single H trapped at an O vacancy in amorphous In–Nb–O with an In:Nb cation ratio of 5:1, n = 6 electron-trap sites, EF = E_CBM | HSE06 (remark: a learned potential made the glass; not checked against measurements; single trapped electrons weren't searched, and may be lower in hybrids) | percentage of sites favoring the +1 charge state energetically: 100 %
(001)-oriented anatase TiO2 after surface hydroxylation (4.7 × 10¹⁴ terminal OH groups/cm²), Cl atom (in Cl3Ti; bonded to Ti; one of 2 alike) of the adsorbed product of the step O-H* + TiCl4 → O-TiCl3* + HCl, 0.78 nm⁻² coverage | r2SCAN on r2SCAN+rVV10 geometries (remark: the real surface's full reconstruction is left out; the product may have lower forms) | Bader charge on Cl in the core-hole state, including the charge of the hole: 0.12 e | extra electrons in the adsorbate's Bader volumes with the core hole relative to the ground state (overestimate of charge transfer): 0.27
α-alumina, substitutional Ru impurity at the Al site, charge +2, spin 3/2, about C3 symmetry, nucleus: O with 3 Al at 1.91 to 2.08 Å and 1 Ru at 1.96 Å, 1.96 Å from the atom with the most spin, mean of 3 alike | HSE06 | p-orbital spin population in the atom's PAW sphere: 0.045 electrons
additional C atom in a-MoN, one supercell, lowest-energy site, neighbors Mo 2.06, Mo 2.12, Mo 2.16, Mo 2.18, Mo 2.22, Mo 2.31 Å | r2SCAN (remark: a most stable site has a host atom moved to another place, and a lower one may have been missed; a learned potential made the glass) | Bader atomic charge q(C): -1.41 e | approximate partial atomic volume of carbon: 1.8 Å³ | largest displacement magnitude among host atoms (on N): 2.25 Å